Relaxed structures from a DFT study of these cases:
- N on Si's site with added H near the interface of SiO2 on Si0.75Ge0.25(001) strained to Si
- N on Si's site near the interface of SiO2 on Si0.75Ge0.25(001) strained to Si

They can include metastable forms and reference structures, such as a clean host or a free molecule. Learned potentials proposed many of the starting structures, and made any amorphous part.

A periodic cell (Ge20H7NO69Si112, charge +1, net moment 1 μB), relaxed in HSE06:
209
Lattice="10.8886 0 0 0 10.8886 0 0.5327 0.1803 30.2467" pbc="T T T"
O 2.803 8.216 0.196
O 8.308 2.74 0.289
Si 1.646 7.119 0.62
Si 1.264 1.302 0.729
Si 4.396 4.15 0.651
Si 3.92 9.341 0.657
Si 7.234 1.592 0.786
Si 7.435 7.419 0.799
Si 9.13 9.148 0.777
Si 9.427 3.805 0.864
Si 2.807 5.445 1.877
Si 2.799 0.058 1.99
Si 8.307 5.561 1.987
Si 0.073 8.223 1.981
Si 5.556 8.232 1.981
Si 5.666 2.8 2.07
Si 8.277 10.894 2.134
Si 10.917 2.627 2.204
Si 4.19 1.434 3.326
Si 1.485 4.096 3.335
Si 4.167 6.812 3.303
Si 6.978 4.197 3.405
Si 9.684 6.832 3.398
Si 1.43 9.581 3.353
Si 6.839 9.578 3.426
Si 9.585 1.335 3.57
Si 2.86 2.786 4.719
Si 2.793 8.197 4.68
Si 8.283 8.214 4.726
Ge 5.482 0.053 4.783
Si 8.297 2.853 4.817
Ge 0.121 5.434 4.785
Ge 5.519 5.481 4.765
Ge 0.094 10.842 4.862
Ge 6.893 1.474 6.142
Si 4.095 9.542 6.108
Ge 1.49 1.43 6.152
Si 4.166 4.114 6.16
Ge 1.461 6.862 6.2
Ge 6.936 6.874 6.171
Si 9.581 9.495 6.217
Si 9.641 4.152 6.263
Si 8.274 0.071 7.499
Si 5.526 2.792 7.544
Si 5.471 8.221 7.474
Si 2.82 10.904 7.525
Si 10.992 2.748 7.574
Si 2.851 5.471 7.555
Si 10.915 8.185 7.643
Si 8.289 5.546 7.65
Si 6.699 9.755 8.693
Si 4.139 1.435 8.845
Si 9.626 1.365 8.921
Si 1.492 4.095 8.892
Si 6.959 4.074 8.896
Si 4.205 6.854 8.905
Si 1.49 9.522 8.886
Si 9.593 6.888 9.167
H 7.992 8.474 9.937
Ge 5.462 0.091 10.271
Si 8.307 2.738 10.297
Si 2.856 2.762 10.266
Ge 11.022 5.398 10.332
Ge 5.638 5.485 10.253
Si 2.853 8.197 10.277
Ge 10.932 10.772 10.28
N 8.645 7.893 10.509
Si 9.564 9.197 11.555
Ge 1.531 1.305 11.659
Ge 6.92 1.38 11.696
Si 9.698 4.002 11.72
Si 4.277 4.064 11.674
Ge 1.584 6.751 11.702
Ge 7.168 6.826 11.661
Si 4.188 9.549 11.665
Si 5.66 8.245 12.924
Si 8.233 10.673 12.88
Si 11.076 2.652 13.046
Si 10.976 8.032 13.017
Si 5.565 2.753 13.144
Si 2.979 5.385 13.073
Si 8.421 5.384 13.112
Si 2.885 10.871 13.123
Si 9.64 1.161 14.153
Si 4.373 6.844 14.31
Si 1.453 9.4 14.296
Si 1.591 4.015 14.393
Si 6.911 9.5 14.427
Si 4.201 1.399 14.543
Si 6.997 4.103 14.477
Si 9.687 6.765 14.524
Si 8.408 2.562 15.585
Si 2.872 8.104 15.631
Si 10.921 10.699 15.572
Ge 11.128 5.361 15.804
Ge 5.822 5.714 15.84
Si 8.282 8.178 15.802
Si 3.043 2.942 15.941
Ge 5.596 10.894 15.881
O 1.064 0.861 16.282
Si 10.077 3.553 16.899
Si 7.329 1.145 17.105
Si 4.237 4.575 17.067
Si 1.854 6.544 17.088
Si 3.978 9.57 17.051
Si 9.431 9.724 17.073
Si 0.815 1.975 17.432
O 2.322 2.589 17.421
Ge 6.964 7.158 17.523
O 3.061 5.582 17.624
O 8.392 10.887 17.601
H 3.017 10.491 17.714
H 9.534 3.929 18.214
O 5.067 3.976 18.325
O 6.86 2.035 18.38
O 1.128 7.223 18.371
O 10.002 8.936 18.384
Si 5.341 8.555 18.61
O 11.205 1.215 18.762
Si 6.361 3.399 19.092
Si 10.669 7.663 19.144
O 7.582 4.471 19.162
O 9.637 6.4 19.183
Si 8.06 6.013 19.405
O 5.915 9.862 19.432
O 4.75 7.536 19.751
Si 10.945 1.25 20.358
O 5.876 3.072 20.575
O 11.091 8.153 20.619
O 9.36 1.2 20.735
O 0.708 2.617 20.877
Si 5.649 10.412 20.942
O 4.655 0.788 21.015
O 7.799 6.326 20.983
O 0.726 10.787 20.958
O 3.288 2.995 21.213
Si 4.578 7.672 21.365
Si 4.733 2.346 21.45
O 7.062 10.891 21.525
Si 10.955 9.445 21.586
O 1.611 4.974 21.652
O 3.06 7.268 21.729
Si 8.611 0.249 21.828
Si 1.815 3.356 21.785
O 4.954 9.199 21.765
O 9.372 9.711 21.811
O 5.556 6.682 22.167
Si 7.046 6.123 22.414
Si 2.343 6.087 22.569
O 6.996 4.567 22.87
O 5.226 2.544 22.976
O 0.781 9.166 22.994
O 8.736 0.922 23.28
O 1.567 2.801 23.276
O 3.485 5.271 23.369
O 7.721 6.977 23.61
O 1.346 6.716 23.663
Si 6.212 3.51 23.825
H 1.986 3.219 24.032
Si 0.665 8.083 24.182
O 10.024 7.765 24.502
Si 8.096 1.211 24.726
O 7.221 2.567 24.652
O 5.34 4.35 24.899
Si 3.932 5.127 24.903
Si 8.586 7.245 24.952
O 7.184 10.826 25.178
O 1.362 8.658 25.5
O 2.75 4.23 25.566
O 4.073 6.578 25.579
O 9.329 1.466 25.738
O 8.725 5.849 25.774
O 7.952 8.396 25.909
O 5.436 8.849 25.977
H 2.813 10.634 26.123
Si 6.877 9.58 26.173
O 0.754 2.719 26.4
Si 4.538 7.68 26.669
Si 2.13 9.459 26.672
Si 10.15 2.26 26.868
Si 2.027 3.596 26.861
O 9.349 3.632 27.223
Si 8.962 5.21 27.241
O 3.232 8.414 27.284
O 3.106 2.654 27.604
O 5.286 4.18 27.682
O 6.906 10.212 27.675
O 1.611 4.804 27.839
O 5.389 6.862 27.791
O 1.067 9.958 27.793
O 5.355 1.48 28.02
O 10.169 6.044 27.96
O 10.338 1.206 28.093
O 7.595 5.388 28.08
Si 4.555 2.857 28.279
Si 6.014 5.476 28.351
Si 6.143 0.261 28.748
Si 0.569 5.552 28.811
Si 11.012 10.795 28.801
O 1.374 6.748 29.543
O 9.905 9.796 29.452
H 7.686 7.359 29.613
O 5.1 10.226 29.579
O 7.209 0.959 29.737
O 4.395 3.168 29.864
O 10.909 4.491 29.893
H 2.353 2.453 30.035
O 5.758 5.4 29.959
O 0.962 0.39 30.093

A periodic cell (Ge20H7NO69Si112), relaxed in HSE06:
209
Lattice="10.8886 0 0 0 10.8886 0 0.5327 0.1803 30.2467" pbc="T T T"
O 2.789 8.224 0.195
O 8.296 2.746 0.288
Si 1.634 7.126 0.63
Si 1.253 1.309 0.739
Si 4.385 4.158 0.663
Si 3.908 9.348 0.666
Si 7.222 1.6 0.795
Si 7.419 7.429 0.808
Si 9.115 9.156 0.787
Si 9.414 3.812 0.871
Si 2.794 5.454 1.887
Si 2.785 0.064 1.998
Si 8.297 5.57 1.992
Si 0.057 8.228 1.986
Si 5.54 8.241 1.993
Si 8.263 0.014 2.144
Si 5.655 2.809 2.077
Si 10.901 2.632 2.213
Si 4.176 1.444 3.33
Si 1.469 4.104 3.345
Si 4.15 6.823 3.318
Si 6.968 4.21 3.41
Si 9.671 6.84 3.411
Si 1.408 9.587 3.357
Si 6.826 9.586 3.438
Si 9.568 1.345 3.584
Si 2.845 2.795 4.725
Si 2.76 8.202 4.691
Si 8.269 8.22 4.741
Ge 5.466 0.066 4.787
Si 8.284 2.873 4.828
Ge 0.108 5.441 4.801
Ge 5.513 5.495 4.774
Ge 10.963 10.844 4.872
Ge 6.879 1.494 6.141
Si 4.062 9.555 6.098
Ge 1.47 1.438 6.155
Si 4.154 4.127 6.162
Ge 1.432 6.873 6.231
Ge 6.919 6.888 6.193
Si 9.562 9.504 6.239
Si 9.623 4.172 6.288
Si 8.235 0.09 7.489
Si 5.511 2.808 7.546
Si 5.434 8.255 7.454
Si 2.797 10.915 7.527
Si 10.977 2.751 7.584
Si 2.844 5.478 7.565
Si 8.289 5.58 7.687
Si 10.87 8.179 7.687
Si 6.722 9.712 8.723
Si 4.126 1.444 8.844
Si 9.613 1.353 8.92
Si 1.505 4.077 8.896
Si 6.954 4.081 8.897
Si 4.212 6.863 8.903
Si 1.478 9.522 8.889
Si 9.555 6.91 9.274
H 7.539 8.812 9.557
Ge 5.448 0.1 10.234
Si 8.306 2.737 10.296
Si 2.861 2.757 10.273
Ge 11.031 5.38 10.31
Ge 5.67 5.519 10.263
Si 2.85 8.195 10.278
Ge 10.899 10.739 10.29
N 8.785 7.732 10.665
Si 9.538 9.102 11.536
Ge 1.524 1.283 11.649
Ge 7.277 6.866 11.61
Si 4.206 9.549 11.65
Ge 6.916 1.362 11.679
Si 9.707 3.999 11.717
Si 4.296 4.076 11.663
Ge 1.574 6.746 11.698
Si 8.244 10.643 12.845
Si 5.7 8.232 12.881
Si 11.08 2.639 13.039
Si 10.999 8.052 13.031
Si 5.576 2.748 13.131
Si 2.987 5.387 13.062
Si 8.415 5.375 13.106
Si 2.897 10.861 13.113
Si 9.647 1.131 14.132
Si 4.402 6.845 14.281
Si 1.488 9.387 14.311
Si 1.601 4.008 14.38
Si 6.918 9.494 14.409
Si 4.209 1.396 14.529
Si 7.018 4.081 14.471
Si 9.701 6.755 14.506
Si 8.425 2.538 15.572
Si 2.909 8.091 15.632
Si 10.935 10.684 15.563
Ge 11.14 5.358 15.792
Ge 5.833 5.699 15.821
Si 8.293 8.168 15.783
Si 3.051 2.934 15.929
Ge 5.61 10.89 15.867
O 1.062 0.853 16.287
Si 10.085 3.55 16.883
Si 4.001 9.566 17.048
Si 7.345 1.133 17.095
Si 4.248 4.567 17.051
Si 1.871 6.532 17.078
Si 9.438 9.71 17.057
Si 0.82 1.978 17.423
O 2.331 2.582 17.414
Ge 6.973 7.148 17.505
O 3.074 5.568 17.628
O 8.402 10.871 17.603
H 3.034 10.475 17.72
H 9.537 3.921 18.198
O 5.08 3.964 18.312
O 6.879 2.023 18.378
O 1.141 7.209 18.368
O 10.012 8.925 18.376
Si 5.361 8.549 18.602
O 11.215 1.227 18.766
Si 6.374 3.389 19.077
Si 10.679 7.652 19.13
O 7.591 4.463 19.168
O 9.646 6.391 19.187
Si 8.064 6.011 19.391
O 5.94 9.848 19.441
O 4.759 7.536 19.75
Si 10.945 1.25 20.354
O 5.881 3.065 20.563
O 11.098 8.147 20.61
O 9.361 1.198 20.737
O 0.703 2.613 20.896
Si 5.655 10.407 20.939
O 4.657 0.782 21.009
O 7.801 6.326 20.975
O 0.724 10.785 20.955
O 3.289 2.989 21.204
Si 4.737 2.342 21.434
Si 4.583 7.672 21.359
O 7.059 10.896 21.54
Si 10.953 9.438 21.572
O 1.616 4.971 21.652
O 3.065 7.269 21.73
Si 8.613 0.244 21.825
Si 1.821 3.353 21.785
O 4.956 9.198 21.769
O 9.369 9.703 21.799
O 5.558 6.682 22.169
Si 7.05 6.124 22.404
Si 2.346 6.088 22.566
O 6.997 4.569 22.866
O 5.223 2.546 22.964
O 0.772 9.164 22.986
O 8.747 0.908 23.283
O 1.588 2.806 23.283
O 3.485 5.273 23.371
O 7.725 6.976 23.605
O 1.345 6.717 23.659
Si 6.21 3.509 23.813
H 2.009 3.231 24.033
Si 0.662 8.084 24.177
O 10.024 7.764 24.509
O 7.221 2.563 24.636
Si 8.097 1.209 24.721
O 5.339 4.344 24.894
Si 3.933 5.127 24.904
Si 8.582 7.246 24.951
O 7.181 10.829 25.179
O 1.364 8.665 25.491
O 2.749 4.235 25.57
O 4.078 6.578 25.578
O 9.326 1.472 25.735
O 8.717 5.852 25.776
O 7.945 8.399 25.905
O 5.43 8.853 25.98
H 2.811 10.635 26.134
Si 6.871 9.585 26.177
O 0.75 2.726 26.401
Si 4.535 7.681 26.671
Si 2.122 9.458 26.675
Si 10.146 2.264 26.869
Si 2.022 3.602 26.866
O 9.342 3.635 27.22
Si 8.956 5.214 27.244
O 3.224 8.41 27.281
O 3.101 2.659 27.605
O 5.28 4.184 27.683
O 6.897 10.219 27.676
O 1.603 4.81 27.841
O 5.386 6.864 27.791
O 1.052 9.954 27.788
O 5.345 1.484 28.023
O 10.164 6.048 27.957
O 10.333 1.207 28.088
O 7.588 5.389 28.08
Si 4.548 2.862 28.286
Si 6.008 5.478 28.357
Si 6.133 0.266 28.756
Si 0.561 5.556 28.819
Si 11.005 10.797 28.805
O 1.367 6.752 29.545
O 9.896 9.803 29.456
H 7.67 7.372 29.621
O 5.09 10.228 29.579
O 7.2 0.967 29.738
O 4.385 3.178 29.866
O 10.894 4.491 29.889
H 2.34 2.464 30.046
O 5.749 5.404 29.961
O 0.964 0.398 30.084

A periodic cell (Ge20H7NO69Si112, charge -1, net moment 1 μB), relaxed in HSE06:
209
Lattice="10.8886 0 0 0 10.8886 0 0.5327 0.1803 30.2467" pbc="T T T"
O 2.817 8.221 0.186
O 8.318 2.743 0.283
Si 1.662 7.124 0.632
Si 1.285 1.312 0.736
Si 4.41 4.151 0.664
Si 3.933 9.345 0.668
Si 7.245 1.597 0.799
Si 7.459 7.426 0.796
Si 9.15 9.153 0.785
Si 9.432 3.81 0.874
Si 2.825 5.449 1.883
Si 2.813 0.065 1.999
Si 8.319 5.567 1.995
Si 0.088 8.229 1.987
Si 5.584 8.242 1.976
Si 5.681 2.806 2.084
Si 8.293 10.898 2.14
Si 0.04 2.631 2.204
Si 4.21 1.434 3.343
Si 1.5 4.096 3.339
Si 4.21 6.816 3.292
Si 6.995 4.204 3.421
Si 9.697 6.839 3.408
Si 1.439 9.587 3.358
Si 6.859 9.584 3.44
Si 9.599 1.345 3.577
Si 2.848 8.214 4.645
Si 2.875 2.79 4.728
Si 8.298 8.215 4.745
Ge 5.513 0.066 4.806
Si 8.31 2.857 4.834
Ge 0.139 5.438 4.788
Ge 5.547 5.499 4.786
Ge 0.096 10.846 4.873
Ge 1.544 6.864 6.14
Si 4.129 9.533 6.112
Ge 1.501 1.431 6.159
Ge 6.943 1.461 6.183
Si 4.194 4.111 6.167
Ge 6.946 6.896 6.212
Si 9.586 9.506 6.241
Si 9.647 4.17 6.276
Si 5.502 8.272 7.518
Si 2.861 10.919 7.516
Si 10.987 2.742 7.574
Si 5.565 2.808 7.557
Si 2.87 5.467 7.552
Si 0.139 8.186 7.55
Si 8.21 10.885 7.573
Si 8.345 5.595 7.686
Si 9.617 1.346 8.907
Si 4.174 1.439 8.857
Si 1.516 4.07 8.886
Si 6.977 4.118 8.916
Si 4.219 6.853 8.896
Si 1.523 9.544 8.868
Si 6.84 9.54 8.909
Si 9.785 6.934 9.101
H 8.232 8.442 9.882
Ge 5.472 10.93 10.218
Si 8.302 2.728 10.288
Si 2.873 2.752 10.26
Ge 11.054 5.37 10.311
Ge 5.598 5.473 10.288
N 9.104 8.02 10.304
Si 2.859 8.195 10.268
Ge 10.995 10.829 10.276
Si 9.697 9.202 11.472
Ge 1.537 1.344 11.654
Ge 6.905 1.34 11.666
Si 4.262 4.041 11.668
Si 9.659 4.034 11.703
Ge 1.593 6.734 11.695
Ge 6.995 6.843 11.724
Si 4.169 9.564 11.665
Si 8.247 10.603 12.794
Si 11.031 2.661 13.024
Si 10.995 8.028 13.01
Si 5.53 8.205 12.983
Si 5.563 2.726 13.124
Si 2.966 5.364 13.076
Si 8.331 5.397 13.084
Si 2.859 10.875 13.116
Si 9.602 1.127 14.108
Si 1.443 9.389 14.308
Si 1.556 4.003 14.38
Si 4.281 6.841 14.373
Si 6.89 9.476 14.374
Si 4.19 1.388 14.53
Si 6.99 4.072 14.467
Si 9.656 6.751 14.475
Si 10.885 10.688 15.546
Si 8.385 2.518 15.568
Si 2.808 8.103 15.698
Ge 11.094 5.362 15.784
Ge 5.79 5.685 15.825
Si 8.26 8.164 15.766
Si 3.018 2.929 15.92
Ge 5.598 10.875 15.854
O 1.022 0.834 16.293
Si 10.045 3.542 16.867
Si 9.404 9.697 17.049
Si 7.319 1.113 17.097
Si 4.208 4.555 17.056
Si 1.812 6.518 17.11
Si 3.975 9.573 17.058
Si 0.785 1.976 17.41
O 2.298 2.572 17.409
Ge 6.938 7.141 17.488
O 3.031 5.556 17.634
O 8.37 10.849 17.623
H 3.06 10.513 17.761
H 9.503 3.902 18.19
O 5.022 3.937 18.328
O 6.845 2.008 18.381
O 1.104 7.15 18.435
O 9.998 8.907 18.364
Si 5.343 8.543 18.598
O 11.187 1.24 18.768
Si 6.332 3.373 19.072
Si 10.632 7.634 19.142
O 7.542 4.455 19.166
O 9.595 6.379 19.198
Si 8.011 6.006 19.377
O 5.926 9.836 19.453
O 4.753 7.528 19.759
Si 10.917 1.248 20.349
O 5.856 3.051 20.569
O 11.035 8.138 20.628
O 9.332 1.196 20.736
O 0.677 2.598 20.92
Si 5.635 10.397 20.945
O 0.691 10.777 20.946
O 4.632 0.769 21.022
O 7.755 6.32 20.969
O 3.267 2.974 21.229
Si 4.718 2.329 21.443
Si 4.568 7.665 21.362
Si 10.921 9.437 21.576
O 7.033 10.894 21.558
O 1.595 4.961 21.654
O 3.046 7.262 21.724
Si 8.588 0.252 21.832
Si 1.797 3.343 21.799
O 4.936 9.191 21.78
O 9.343 9.712 21.83
O 5.532 6.679 22.192
Si 7.027 6.117 22.403
Si 2.328 6.082 22.56
O 6.983 4.561 22.866
O 5.215 2.532 22.973
O 0.766 9.168 22.98
O 8.729 0.934 23.282
O 1.562 2.814 23.304
O 3.467 5.27 23.368
O 7.716 6.964 23.603
O 1.328 6.713 23.652
Si 6.198 3.503 23.816
H 1.988 3.247 24.048
Si 0.655 8.086 24.168
O 10.013 7.776 24.495
Si 8.093 1.218 24.728
O 7.206 2.566 24.655
O 5.327 4.346 24.889
Si 3.924 5.131 24.898
Si 8.579 7.243 24.943
O 7.188 10.828 25.181
O 1.363 8.658 25.482
O 2.742 4.242 25.568
O 4.08 6.584 25.567
O 9.329 1.481 25.733
O 8.735 5.851 25.767
O 7.942 8.392 25.9
O 5.433 8.857 25.982
H 2.826 10.62 26.103
Si 6.877 9.584 26.18
O 0.761 2.722 26.405
Si 4.54 7.679 26.667
Si 2.129 9.456 26.66
Si 10.154 2.266 26.871
Si 2.033 3.6 26.871
O 9.354 3.64 27.214
Si 8.974 5.221 27.24
O 3.225 8.406 27.272
O 3.124 2.66 27.593
O 5.302 4.181 27.671
O 6.914 10.216 27.677
O 1.618 4.807 27.845
O 5.391 6.858 27.781
O 1.064 9.969 27.765
O 10.187 6.053 27.944
O 5.366 1.48 28.008
O 10.338 1.207 28.084
O 7.603 5.401 28.066
Si 4.572 2.859 28.279
Si 6.024 5.477 28.353
Si 6.15 0.267 28.758
Si 0.577 5.56 28.822
Si 11.026 10.803 28.801
O 9.927 9.803 29.45
O 1.387 6.754 29.542
H 7.714 7.371 29.607
O 5.102 10.231 29.572
O 7.216 0.973 29.734
O 4.415 3.173 29.857
O 10.899 4.493 29.879
H 2.37 2.469 30.042
O 5.771 5.398 29.953
O 1.003 0.407 30.06

A periodic cell (Ge20H7NO69Si112, charge -2), relaxed in HSE06:
209
Lattice="10.8886 0 0 0 10.8886 0 0.5327 0.1803 30.2467" pbc="T T T"
O 2.828 8.224 0.183
O 8.326 2.746 0.282
Si 1.674 7.128 0.638
Si 1.3 1.322 0.737
Si 4.423 4.152 0.67
Si 3.943 9.349 0.673
Si 7.255 1.6 0.806
Si 7.479 7.433 0.794
Si 9.167 9.158 0.79
Si 9.438 3.814 0.882
Si 2.837 5.451 1.885
Si 2.826 0.073 2.002
Si 8.331 5.574 2.001
Si 0.102 8.233 1.993
Si 5.605 8.247 1.972
Si 8.306 0.013 2.143
Si 5.694 2.81 2.093
Si 0.05 2.633 2.206
Si 1.513 4.097 3.344
Si 4.237 6.817 3.281
Si 4.224 1.436 3.355
Si 7.007 4.212 3.429
Si 9.712 6.842 3.415
Si 1.453 9.594 3.36
Si 6.873 9.588 3.446
Si 9.61 1.349 3.582
Si 2.886 8.225 4.621
Si 2.887 2.793 4.739
Ge 5.535 0.075 4.821
Si 8.325 2.864 4.838
Ge 0.159 5.443 4.796
Ge 5.558 5.503 4.798
Si 8.309 8.217 4.752
Ge 0.108 10.85 4.879
Ge 1.609 6.865 6.109
Si 4.146 9.535 6.116
Ge 1.512 1.432 6.171
Ge 6.967 1.472 6.201
Si 4.208 4.109 6.184
Ge 6.957 6.901 6.226
Si 9.602 9.503 6.248
Si 9.66 4.176 6.283
Si 0.211 8.186 7.498
Si 5.5 8.268 7.533
Si 2.879 10.922 7.525
Si 10.993 2.743 7.585
Si 5.588 2.821 7.582
Si 2.891 5.472 7.569
Si 8.221 10.882 7.588
Si 8.361 5.601 7.696
Si 9.627 1.347 8.926
Si 4.181 1.45 8.871
Si 1.515 4.079 8.896
Si 4.244 6.841 8.934
Si 1.534 9.554 8.874
Si 6.823 9.552 8.915
Si 6.973 4.156 8.954
Si 9.867 6.951 9.033
H 8.381 8.567 9.695
N 9.322 8.236 10.041
Ge 5.451 10.921 10.242
Si 8.298 2.734 10.294
Si 2.895 2.784 10.27
Ge 11.032 5.364 10.321
Si 2.859 8.194 10.271
Ge 11.031 10.86 10.301
Ge 5.669 5.551 10.384
Si 9.704 9.212 11.433
Ge 7.16 7.057 11.649
Ge 6.896 1.34 11.668
Ge 1.556 1.381 11.661
Si 9.62 4.048 11.731
Si 4.286 4.075 11.669
Ge 1.581 6.73 11.695
Si 4.161 9.54 11.696
Si 8.226 10.575 12.77
Si 11.006 2.663 13.025
Si 10.949 8.003 12.996
Si 5.508 8.131 12.981
Si 5.546 2.722 13.13
Si 2.95 5.356 13.084
Si 8.242 5.414 13.067
Si 2.839 10.867 13.12
Si 9.577 1.108 14.094
Si 1.403 9.372 14.293
Si 1.535 3.995 14.383
Si 4.24 6.842 14.395
Si 6.849 9.449 14.353
Si 4.175 1.375 14.531
Si 6.983 4.055 14.472
Si 9.617 6.714 14.463
Si 10.856 10.673 15.537
Si 8.364 2.492 15.568
Si 2.761 8.097 15.71
Si 8.239 8.154 15.749
Ge 11.07 5.354 15.787
Ge 5.765 5.667 15.822
Si 3.002 2.918 15.915
Ge 5.585 10.859 15.85
O 1.004 0.802 16.3
Si 10.025 3.522 16.859
Si 9.379 9.677 17.04
Si 7.305 1.09 17.1
Si 4.188 4.544 17.057
Si 1.787 6.503 17.119
Si 3.95 9.567 17.056
Si 0.767 1.96 17.396
O 2.281 2.552 17.406
Ge 6.914 7.133 17.474
O 3.011 5.544 17.643
O 8.347 10.822 17.642
H 3.053 10.509 17.781
H 9.49 3.869 18.19
O 4.994 3.915 18.337
O 6.831 1.991 18.389
O 9.986 8.889 18.358
O 1.088 7.119 18.462
Si 5.324 8.532 18.587
O 11.178 1.236 18.77
Si 6.312 3.359 19.066
Si 10.61 7.617 19.139
O 7.517 4.447 19.17
O 9.571 6.365 19.204
Si 7.982 6.002 19.363
O 5.906 9.825 19.457
O 4.742 7.519 19.765
Si 10.902 1.239 20.343
O 5.844 3.038 20.572
O 11.004 8.126 20.631
O 9.317 1.187 20.733
O 0.659 2.585 20.934
Si 5.62 10.386 20.944
O 0.673 10.767 20.946
O 4.616 0.758 21.036
O 7.732 6.317 20.965
O 3.253 2.962 21.241
Si 4.708 2.32 21.445
Si 4.558 7.659 21.362
Si 10.904 9.428 21.571
O 7.018 10.886 21.562
O 1.583 4.95 21.659
O 3.035 7.256 21.729
Si 8.572 0.248 21.829
Si 1.782 3.331 21.804
O 4.924 9.183 21.789
O 9.329 9.709 21.845
O 5.517 6.674 22.206
Si 7.015 6.114 22.398
Si 2.317 6.074 22.559
O 6.975 4.557 22.867
O 5.205 2.528 22.977
O 0.759 9.161 22.974
O 8.716 0.941 23.276
O 1.548 2.811 23.314
O 3.456 5.263 23.37
O 7.71 6.957 23.601
O 1.316 6.704 23.654
Si 6.19 3.5 23.814
H 1.982 3.248 24.051
Si 0.649 8.082 24.162
O 10.007 7.779 24.493
Si 8.092 1.222 24.726
O 7.198 2.566 24.658
O 5.322 4.345 24.888
Si 3.922 5.133 24.897
Si 8.574 7.24 24.938
O 7.194 10.829 25.185
O 1.362 8.653 25.475
O 2.743 4.248 25.576
O 4.083 6.589 25.559
O 9.334 1.491 25.723
O 8.74 5.85 25.764
O 7.938 8.388 25.898
O 5.433 8.863 25.985
H 2.828 10.614 26.087
Si 6.88 9.585 26.184
O 0.768 2.725 26.411
Si 4.542 7.681 26.666
Si 2.129 9.454 26.65
Si 10.158 2.269 26.869
Si 2.04 3.603 26.88
O 9.358 3.643 27.21
Si 8.982 5.224 27.239
O 3.223 8.404 27.266
O 3.135 2.662 27.594
O 5.313 4.182 27.667
O 1.064 9.975 27.749
O 6.922 10.217 27.679
O 5.394 6.857 27.775
O 1.627 4.809 27.853
O 10.199 6.055 27.936
O 5.377 1.481 28.002
O 10.337 1.205 28.076
O 7.61 5.407 28.061
Si 4.585 2.86 28.281
Si 6.03 5.478 28.354
Si 6.159 0.27 28.763
Si 0.583 5.565 28.828
Si 11.036 10.808 28.798
O 1.394 6.76 29.543
O 9.944 9.809 29.451
H 7.736 7.378 29.603
O 5.108 10.234 29.569
O 7.225 0.98 29.733
O 4.436 3.173 29.855
O 10.898 4.498 29.876
O 1.03 0.423 30.037
O 5.78 5.4 29.95
H 2.381 2.488 30.051
